Computed values

* BaAuO2 (C2/m, #12), temperature: 300, mass of: O, mass: 64.0: Boltzmann equation in r2SCAN, with O's mass set to 64 average lattice thermal conductivity at 300 K (BTE, r2SCAN) with the atomic mass of one element changed 2.43 W/m·K, largest eigenvalue of κ_lat (r2SCAN, phonon BTE, T = 300 K, one element's mass altered) 3.55 W/m·K, lowest directional κ_L at 300 K (r2SCAN, phonon BTE, mass of one element altered) 1.79 W/m·K, κ_lat anisotropy ratio (max/min) at 300 K from the r2SCAN phonon BTE with mass substitution on a single element 1.99, mean phonon thermal conductivity of the isotopically pure crystal at 300 K from the Boltzmann transport equation in r2SCAN, with the mass of one element altered 2.44 W/m·K, average frequency-normalised phonon broadening at 300 K from Boltzmann transport in r2SCAN with a modified mass for one element 3.04 %
* Mg2ZnS3 (Cc, #9), temperature: 300, mass of: Zn, mass: 24.3: Boltzmann equation in r2SCAN, with Zn's mass set to 24.3 average lattice thermal conductivity at 300 K (BTE, r2SCAN) with the atomic mass of one element changed 28.35 W/m·K, largest eigenvalue of κ_lat (r2SCAN, phonon BTE, T = 300 K, one element's mass altered) 29.89 W/m·K, lowest directional κ_L at 300 K (r2SCAN, phonon BTE, mass of one element altered) 26.94 W/m·K, κ_lat anisotropy ratio (max/min) at 300 K from the r2SCAN phonon BTE with mass substitution on a single element 1.11, mean phonon thermal conductivity of the isotopically pure crystal at 300 K from the Boltzmann transport equation in r2SCAN, with the mass of one element altered 29.62 W/m·K, average frequency-normalised phonon broadening at 300 K from Boltzmann transport in r2SCAN with a modified mass for one element 0.66 %
* ZnIn2SnP4 (I-42m, #121), temperature: 300, mass of: In, mass: 69.7: Boltzmann equation in r2SCAN, with In's mass set to 69.7 average lattice thermal conductivity at 300 K (BTE, r2SCAN) with the atomic mass of one element changed 38.47 W/m·K, largest eigenvalue of κ_lat (r2SCAN, phonon BTE, T = 300 K, one element's mass altered) 38.92 W/m·K, lowest directional κ_L at 300 K (r2SCAN, phonon BTE, mass of one element altered) 38.24 W/m·K, κ_lat anisotropy ratio (max/min) at 300 K from the r2SCAN phonon BTE with mass substitution on a single element 1.02, mean phonon thermal conductivity of the isotopically pure crystal at 300 K from the Boltzmann transport equation in r2SCAN, with the mass of one element altered 41.86 W/m·K, average frequency-normalised phonon broadening at 300 K from Boltzmann transport in r2SCAN with a modified mass for one element 0.42 %
* NaSmS2 (R-3m), temperature: 300, mass of: S, mass: 79.0: Boltzmann equation in r2SCAN, with S's mass set to 79 average lattice thermal conductivity at 300 K (BTE, r2SCAN) with the atomic mass of one element changed 4.23 W/m·K, largest eigenvalue of κ_lat (r2SCAN, phonon BTE, T = 300 K, one element's mass altered) 5.55 W/m·K, lowest directional κ_L at 300 K (r2SCAN, phonon BTE, mass of one element altered) 1.60 W/m·K, κ_lat anisotropy ratio (max/min) at 300 K from the r2SCAN phonon BTE with mass substitution on a single element 3.48, mean phonon thermal conductivity of the isotopically pure crystal at 300 K from the Boltzmann transport equation in r2SCAN, with the mass of one element altered 4.34 W/m·K, average frequency-normalised phonon broadening at 300 K from Boltzmann transport in r2SCAN with a modified mass for one element 1.80 %